First-principles data

[LDA on r2SCAN+rVV10 geometries] polar Pca2_1 ZrO2(001) slab between the (110) faces of two tungsten electrodes shorted together, 8 cation planes thick, bcc W strained to fit the film, abrupt single-domain model, polarization counted from cubic fluorite, with 1/2 O added and 1/2 H added for each outermost cation at its top interface, polarized away from the top interface (remark: not checked against measurements): out-of-plane electric field Ez inside the film (negative if antiparallel to P) = 2.4 MV/cm